Computed values

Within r²SCAN, substitutional W–V_Rh pair diffusion along the Σ3 (111)[1-10] symmetric tilt grain boundary in CsCl-type RhAl (remark: not checked against measurements) is found to have an energy change on moving the defect from bulk RhAl to the boundary (negative if energetically favourable) of -0.86 eV.